{"formula": "gaseous TeO2(OH)2⁺", "case": "doublet, cation of: dihydroxodioxotellurium", "xc": "ωB97X-D3(BJ)", "zero-point energy [eV]": 0.864, "lowest harmonic wavenumber [cm-1]": 80, "highest harmonic wavenumber [cm-1]": 3730}